{"formula": "HfCr2S4", "sg": "C2/m, No. 12", "case": "at a temperature of 600 K", "xc": "r²SCAN", "cubic anharmonic force as a percentage of the harmonic force at classical thermal displacements": 28, "percentage contribution of four-phonon processes to the scattering of heat-carrying phonons": 9, "tunnelling contribution as a percentage of thermal conductivity": 13}
{"formula": "A15 IrNb3", "case": "at a temperature of 300 K", "xc": "r²SCAN", "cubic anharmonic force as a percentage of the harmonic force at classical thermal displacements": 10, "percentage contribution of four-phonon processes to the scattering of heat-carrying phonons": 5, "tunnelling contribution as a percentage of thermal conductivity": 2}
{"formula": "TiRhBiO6", "sg": "P312, No. 149", "case": "at a temperature of 300 K", "xc": "r²SCAN", "cubic anharmonic force as a percentage of the harmonic force at classical thermal displacements": 16, "percentage contribution of four-phonon processes to the scattering of heat-carrying phonons": 6, "tunnelling contribution as a percentage of thermal conductivity": 5}
{"formula": "V9S8", "sg": "P1, No. 1", "case": "at a temperature of 600 K", "xc": "r²SCAN", "cubic anharmonic force as a percentage of the harmonic force at classical thermal displacements": 23, "percentage contribution of four-phonon processes to the scattering of heat-carrying phonons": 4, "tunnelling contribution as a percentage of thermal conductivity": 6}